Computed values

chromium selenide (Cr₃Se₄) [C2/m, monoclinic], (0 0 1) surface plane, slab thickness = 11.2 Å | DFT (LDA) | WF: 4.94 eV
aluminum indium gallium oxide (Al₂InGaO₆) [P3̄m1, trigonal], neutral O interstitial, pure-element reservoirs, 30-atom supercell | DFT (LDA) (remark: doubtful: it includes the strain energy of another functional's geometry) | formation energy: 0.78 eV
intermetallic NbWAl₆ [P4/mmm, tetragonal], Al-site Zn (next to 8 Al and 4 W), 4.17% Zn doping | DFT-PBEsol | near-Fermi-level density of states (DOS, window half-width ≈ 0.4 eV): 0.352 states/eV per atom
scheelite-type hafnium germanate, neutral O-site vacancy, pure-element reservoirs, 24-atom supercell | MACE-MPA-0 (machine-learned potential) | formation energy: 4.21 eV
yttrium antimonide [F4̄3m, cubic], Y-site La, 1 in every 16 substituted | PBE0@PBE | theoretical largest eigenvalue gap in the neighborhood of the Fermi level: 2.785 eV | theoretical occupied-unoccupied gap: 2.785 eV
HfZrO4 [Pmmn], (100) surface, 5.4 Å film | SevenNet-l3i5 (machine-learned potential) | surface formation energy: 1.60 J/m2
SnSiO₄ [P2₁/c, monoclinic], (0 1 0) surface plane, slab thickness = 4.6 Å | RPBE+D3 (remark: doubtful: it includes the strain energy of another functional's geometry) | surface formation energy: 1.10 J/m2
TiV₃Co₂Pd₂Si₄ [Pm, monoclinic] | SevenNet-l3i5 (machine-learned potential) | formation energy: -0.62 eV per atom
CdHgTe2 [R3m], In substituting for Cd, 14.3% In | DFT-PBEsol | theoretical occupied-unoccupied gap: 0.000 eV
K2PbSiTe4 [C2/m] | DFT-PBE | unit-cell parameter a: 16.83 Å | unit cell dimension b: 4.215 Å | lattice parameter c: 7.905 Å | conventional-cell β: 102.0 degrees
Zn5S3Se2 [Cm], neutral S vacancy (site 3 of 3), 30-atom cell, from the pure elements | AM05 (remark: doubtful: it includes the strain energy of another functional's geometry) | formation energy: 3.42 eV
intermetallic TaMo₂Cu₂Al₆ [Cm, monoclinic], neutral Ta-on-Mo antisite (next to 8 Al, 3 Cu and 1 Mo), 33 atoms/cell | DFT-PBE | mean outward displacement of first-shell atoms from the defect site: 0.022 Å | displacement d_max of the most displaced host atom: 0.064 Å
ZrSn2S6 [C2/m], sheet, 1 layer | PBE+D3(BJ) | effective mass of electrons: 0.65 m_0
GaBP₂ [R3m, rhombohedral], neutral P-site vacancy (next to 3 B and 1 Ga), 28 atoms/cell | DFT-PBEsol | maximum site-projected spin moment: 0.084 μ_B
Y4PS3 [Pm-3m] | AM05 | near-Fermi-level density of states (DOS, window half-width ≈ 0.4 eV): 0.367 states/eV per atom
alpha-LiAlO2 [R-3m], Na substituting for Li, 1 in 16 | HSE06@PBE | theoretical largest eigenvalue gap in the neighborhood of the Fermi level: 8.574 eV | theoretical occupied-unoccupied gap: 8.574 eV
ZrTiO4 [P21], Bi substituting for Ti, 1 in 4 | DFT-PBE | unit-cell parameter a: 5.155 Å | unit cell dimension b: 5.048 Å | lattice parameter c: 5.471 Å | average bond length at the dopant site (7 nearest neighbors): 2.305 Å | lattice volume change on a per-atom basis: 7.487 %
ScGeBiTe₄ [R3m, rhombohedral] | r2SCAN+rVV10 (remark: doubtful) | effective mass of electrons: 0.34 m_0
intermetallic Be₄TiV [F4̄3m, cubic] | revPBE | near-Fermi-level density of states (DOS, window half-width ≈ 0.4 eV): 0.569 states/eV per atom | spin polarization near EF: -38.37 % | maximum site-projected spin moment: 1.420 μ_B
indium gallium selenide (InGaSe₂) [P3̄m1, trigonal], two-dimensional crystal, number of layers: 1 | PBEsol+D3(BJ) (remark: doubtful: it includes the strain energy of another functional's geometry) | formation energy: -0.36 eV per atom
intermetallic Ta₅Nb [P2/m, monoclinic], (1 0 0) surface plane, slab thickness = 5.7 Å | DFT-PBE | WF: 3.20 eV
magnesium germanium nitride [P3m1, trigonal], (112̄0) surface plane, slab thickness = 9.6 Å | DFT-PBEsol | E_vac − E_CBM: 4.01 eV
manganese selenide [C2/m, monoclinic], neutral Se interstitial, 36-atom supercell at +2% equibiaxial strain parallel to (112̄0), Se-rich growth conditions | DFT-PBEsol | formation energy: 1.18 eV
NaSrP [P-62m], (10-10) surface, 20.0 Å film | PBE0@PBE | theoretical band gap: 1.87 eV
indium aluminum oxide (InAl₃O₆) [R3, rhombohedral], neutral Al-site vacancy (site 2 of 3), pure-element reservoirs, 40-atom supercell | PET-OMat-S (machine-learned potential) | formation energy: 11.65 eV
KNaGeF₆ [F4̄3m, cubic], (1 1 0) surface plane, slab thickness = 8.8 Å | PET-MAD-S 1.6 (machine-learned potential) | surface formation energy: 0.39 J/m2
NiNb2S5 [Cmcm], sheet, 2 layers | PBE+D3(BJ) (remark: doubtful) | near-Fermi-level density of states (DOS, window half-width ≈ 0.2 eV): 0.212 states/eV per atom
lithium silicide (Li₂Si) [R3̄m, rhombohedral], neutral Li-site vacancy (13-fold site), 24 atoms/cell | DFT-PBE | near-Fermi-level density of states (DOS, window half-width ≈ 0.4 eV): 0.186 states/eV per atom
zinc-blende AlAs [F-43m], (110) surface, 4.1 Å film | PBEsol+D3(BJ)-ATM | E_vac − E_CBM: 3.83 eV [experiment: AlAs (zincblende, F-43m): electron affinity 3.51 eV (298 K)]
β-lead fluoride, (1 1 1) surface plane, slab thickness = 10.2 Å | DFT (r2SCAN) | E_vac − E_CBM: 2.15 eV
Ge₂SbAuTe₅ [P3m1, trigonal], (112̄0) surface plane, slab thickness = 6.3 Å | PET-OMAD-S (machine-learned potential) | surface formation energy: 0.43 J/m2
lithium nickel oxide [I4₁/amd, tetragonal], (0 0 1) surface plane, slab thickness = 8.3 Å | DFT-PBEsol (remark: doubtful: it includes the strain energy of another functional's geometry) | surface formation energy: 1.46 J/m2